DFT results

InB5P6 (space group Amm2) / GFN1-xTB (tight binding) / density of states within about 0.4 eV of the Fermi level 0.123 states/eV per atom
TaNb3Se8 (space group P2/m), +1.5% biaxial strain in the (100) plane / GGA-PBE / density of states within about 0.4 eV of the Fermi level 0.660 states/eV per atom
W6Ir5Pt (space group Pmm2) / PW91 / density of states within about 0.4 eV of the Fermi level 0.598 states/eV per atom
Mn5Si3 (space group P63/mcm), +3% (0001) biaxial strain / GGA-PBEsol / density of states within about 0.4 eV of the Fermi level 1.208 states/eV per atom / energy relative to the unstrained cell 29.68 meV/atom / mean in-plane stress, positive in tension 14.27 GPa
NbWTi2O8 (space group Pm), -0.5% (001) biaxial strain / r2SCAN meta-GGA / density of states within about 0.4 eV of the Fermi level 0.402 states/eV per atom / energy relative to the unstrained cell 0.459 meV/atom / mean in-plane stress, positive in tension -1.459 GPa
Nb2TiVSe8 (space group C2/m) / GGA-PBEsol / density of states within about 0.4 eV of the Fermi level 0.604 states/eV per atom / spin polarisation near the Fermi level 25.50 %
Hf7ZrC8 (space group C2/m), under an applied pressure of 2.5 GPa / GGA-PBE / density of states within about 0.4 eV of the Fermi level 0.142 states/eV per atom
Fe2NiB (space group I-4) / GGA-PBEsol / density of states within about 0.4 eV of the Fermi level 0.909 states/eV per atom / spin polarisation near the Fermi level -20.14 % / largest spin moment on one atom 1.858 μB